First-principles data

According to r2SCAN+rVV10, a Cl atom (bonded to Hf of the surface; accepting an H bond from N, accepting an H bond from O) of reacted HCl (split into Cl (on Hf) and H (on O)) on monoclinic HfO2(001) after amination, with bridge-bonded NH2 at 3.8 nm⁻² and bridge-bonded OH at 3.8 nm⁻² (coverage = 0.95/nm2) (remark: the surface is metastable, as it has a lower form; other products may be lower) has a Cl–Hf bond length to the surface of 2.61 angstrom, a d(H···A) of the H-bond accepted from O of 2.25 angstrom, a d(H···A) of the H-bond accepted from N of 2.40 angstrom and a height relative to the topmost heavy atom of the surface before adsorption of 1.2 angstrom.
According to GGA-PBEsol, the band of the rock of SiH3 bonded to O (2 modes per cell) at the reacting site after the step O-H* + SiH3(NiPr2) → O-SiH3* + HNiPr2 on α-cristobalite SiO2(101) surface with 4.9 single silanol groups per nm² (cell area 1.6 nm²) (remark: not checked against measurements; another conformer than in r2SCAN+rVV10; the product may have lower forms; less sure, as it couples to atoms that were held; rough, from few k-points) has a sum of the two in-plane components of the infrared intensity per cell of 220 km/mol.